YCoGa3Ge in I4mm / r²SCAN / shortest Co–Ge distance 2.23 Å / shortest Co–Ga distance 2.28 Å / shortest Y–Ge distance 2.94 Å
SrPtIn in Pnma / r²SCAN / shortest Pt–In distance 2.82 Å / shortest Sr–Pt distance 3.17 Å
(C6H10N2)(ClO4)2 in P-1 / r2SCAN+rVV10 / shortest H–N distance 1.03 Å / shortest C–H distance 1.08 Å / shortest C–C distance 1.38 Å / shortest O–Cl distance 1.44 Å
La2CuSn2 in C2/m / r²SCAN / shortest Cu–Sn distance 2.68 Å / shortest La–Sn distance 3.27 Å
Ba2AuSi2 in C2/m / r²SCAN / shortest Si–Si distance 2.34 Å / shortest Au–Si distance 2.59 Å / shortest Ba–Si distance 3.30 Å
Li2HgAlF8 in Cmmm / r²SCAN / shortest Al–F distance 1.78 Å / shortest Li–F distance 1.96 Å / shortest Hg–F distance 2.02 Å
Ta2P in Pnnm / r²SCAN / shortest Ta–P distance 2.48 Å
LaSnBi2 in P4/mmm / r2SCAN+rVV10 / shortest La–Bi distance 3.45 Å / shortest Sn–Bi distance 3.45 Å
CsReO4 in Pnma / r²SCAN / shortest Re–O distance 1.73 Å / shortest Cs–O distance 3.11 Å
FeNiRuGe in F-43m / r²SCAN / shortest Fe–Ni distance 2.54 Å / shortest Fe–Ru distance 2.54 Å / shortest Ni–Ge distance 2.54 Å
RbCo2F6 in C2/m / r2SCAN+U / shortest Co–F distance 1.97 Å / shortest Rb–F distance 2.81 Å
Ca2Ag6P5 in I4/mmm / r²SCAN / shortest P–P distance 2.20 Å / shortest Ag–P distance 2.62 Å / shortest Ca–P distance 3.15 Å